First-principles data

r²SCAN gives a Zn atom (bonded to 3 O; 3.35 Å from the defect) at interstitial H (charge +1; as a hydroxyl; nearest metals In at 2.6 Å, Zn at 2.7 Å, Zn at 2.7 Å, Zn at 2.7 Å and Ga at 3.3 Å) in InGaZnO₄ in a low-density amorphous state at 5.24 g/cm³ (remark: such values missed their lab check; a learned potential made the glass) a ⁶⁷Zn quadrupolar coupling constant C_Q of 52.6 MHz and an EFG asymmetry parameter η of 0.20.